First-principles data

Within MS0, Mg$_2$Zn$_2$S$_3$Te (space group P3m1) is found to have a volume of 23.5 Å³/atom. Within DFT-PBEsol, ZrMoGe2Sb2 (space group P4mm) is found to have an elastic modulus C$_{33}$ of 252.3 GPa, an elastic modulus C$_{44}$ of 86.16 GPa, a direction-averaged Drude plasma frequency of 2.171 eV, an in-plane Drude plasma frequency of 2.036 eV, a ⟨ρλ⟩ (orientational average) of 38.99 10⁻¹⁶ Ω m² and a basal-plane ρλ of 40.83 10⁻¹⁶ Ω m². GeSi$_3$ (space group Cmme) was studied in MACE-MPA-0 (machine-learned potential), where its formation energy per atom equals 0.10 eV atom⁻¹. Ga$_3$AlP$_2$As$_2$ (space group P3m1) (+1.6% uniaxial strain along [1-100]) was studied in optB88-vdW, where its strain energy equals 1.997 meV/atom and its axial stress under uniaxial loading (tensile positive) equals 1.876 GPa. Within DFT (r2SCAN), MgHg4STe4 (space group Imm2) (-1% uniaxial strain along [001]) is found to have a volume of 32.7 Å³/atom. Within DFT (LDA), CdHgZn$_3$S$_5$ (space group Imm2) is found to have a theoretical E$_g$ (direct) of 0.973 eV. Within r2SCANh, Cs₂AgTlCl₅F (space group I4mm, no. 107) is found to have a theoretical band gap of 1.17 eV. Within r2SCAN+D3(BJ), Ti$_2$SnS$_5$Se (space group P3m1) is found to have a formation energy per atom of -1.19 eV atom⁻¹.